{"formula": "Hf2AsO2Br", "sg": "No. 4", "xc": "DFT (PBE)", "m_e* [m₀]": 0.88}
{"formula": "InGaAl2O6", "sg": "P1", "xc": "DFT-LDA", "m_e* [m₀]": 0.29}
{"formula": "ordered In0.6Ga0.2Al0.2P0.4As0.6", "sg": "No. 8", "xc": "DFT (PBEsol)", "m_e* [m₀]": 0.04}
{"formula": "SnSi2Ge3", "sg": "No. 119", "xc": "GLLB-SC", "m_e* [m₀]": 0.21}
{"formula": "hafnium titanium sulfide (Hf2TiS6)", "sg": "No. 12", "case": "atomically thin sheet, 2 layers", "xc": "DFT (PBE)", "m_e* [m₀]": 0.51}
{"formula": "ordered Ga0.75Al0.25N", "sg": "No. 8", "xc": "DFT (PBEsol)", "m_e* [m₀]": 0.21}
{"formula": "NaBiSSe", "sg": "No. 160", "xc": "DFT (PBEsol)", "m_e* [m₀]": 0.19}
{"formula": "ordered Mg3As0.5P1.5", "sg": "No. 166", "xc": "DFT (PBE)", "m_e* [m₀]": 0.30}
{"formula": "Cd3AlGaSnO8", "sg": "No. 8", "xc": "DFT (PBE)", "m_e* [m₀]": 0.18}
{"formula": "BiSbSe2Te", "sg": "No. 12", "xc": "PBE+D3(BJ)", "remark": "doubtful: the gap is so narrow that the bands may be inverted", "m_e* [m₀]": 0.10}
{"formula": "SnSiGeC3", "sg": "No. 8", "xc": "DFT (PBEsol)", "remark": "doubtful", "m_e* [m₀]": 0.31}
{"formula": "Au2SbAsO8", "sg": "No. 5", "xc": "DFT (PBE)", "remark": "doubtful", "m_e* [m₀]": 3.49}
{"formula": "ordered ScTa0.5Nb0.5O4", "sg": "No. 1", "xc": "DFT (PBEsol)", "m_e* [m₀]": 1.39}
{"formula": "ordered Sn0.5Si0.5CO4", "sg": "No. 44", "xc": "DFT (PBEsol)", "m_e* [m₀]": 0.41}
{"formula": "beta-GaS", "sg": "P63/mmc", "case": "sheet, 2 layers", "xc": "r2SCAN+D3(BJ)", "m_e* [m₀]": 0.51}
{"formula": "ordered PbHf0.75Zr0.25S3", "sg": "No. 6", "xc": "DFT (PBE)", "m_e* [m₀]": 0.69}
{"formula": "scandium gallium oxide (ScGaO3)", "sg": "No. 155", "xc": "DFT (PBE)", "m_e* [m₀]": 0.46}
{"formula": "niobium molybdenum rhenium sulfide (NbMoReS6)", "sg": "No. 8", "case": "atomically thin sheet, 2 layers", "xc": "r2SCAN+D3(BJ)-ATM", "m_e* [m₀]": 0.67}
{"formula": "CdZnSn2O6", "sg": "R3", "xc": "DFT (PBEsol)", "m_e* [m₀]": 0.14}
{"formula": "vacancy-ordered double perovskite Cs2PtCl6", "xc": "DFT-LDA", "m_e* [m₀]": 0.65}
{"formula": "2H β-GaSe", "case": "atomically thin sheet, 1 layer", "xc": "GLLB-SC", "m_e* [m₀]": 0.17}
{"formula": "ordered PbHf0.25Zr0.25Ti0.5O3", "sg": "No. 107", "xc": "LDA+U", "remark": "doubtful", "m_e* [m₀]": 0.94}
{"formula": "GaAl3SbAs3", "sg": "Pm", "xc": "r2SCAN meta-GGA", "m_e* [m₀]": 0.12}
{"formula": "Bi2Te3", "sg": "R-3m", "case": "sheet, 2 layers", "xc": "PBE+D3(BJ)", "m_e* [m₀]": 0.08}
{"formula": "r-BN", "sg": "No. 160", "case": "atomically thin sheet, 2 layers", "xc": "TPSS", "m_e* [m₀]": 0.50}
{"formula": "Hf2ZrTiS8", "sg": "P2/m", "case": "sheet, 2 layers", "xc": "PBE+D3(BJ)", "remark": "doubtful", "m_e* [m₀]": 0.53}
{"formula": "Bi2InSbTe6", "sg": "Cm", "case": "sheet, 2 layers", "xc": "DFT-LDA", "remark": "doubtful", "m_e* [m₀]": 0.33}
{"formula": "potassium copper niobium oxide (KCuNb2O6)", "sg": "No. 155", "xc": "DFT (PBE)", "m_e* [m₀]": 0.49}
{"formula": "Cs2Pt3S2Se2", "sg": "No. 42", "xc": "r2SCAN meta-GGA", "remark": "doubtful", "m_e* [m₀]": 0.98}
{"formula": "TiGe2O6", "sg": "No. 5", "xc": "DFT (PBEsol)", "m_e* [m₀]": 1.30}
{"formula": "Pd3P2S8", "sg": "No. 164", "xc": "PBE+D3(BJ)", "m_e* [m₀]": 1.08}
{"formula": "barium lead tin fluoride (BaPbSn2F8)", "sg": "No. 12", "xc": "rev-vdW-DF2", "remark": "doubtful", "m_e* [m₀]": 1.02}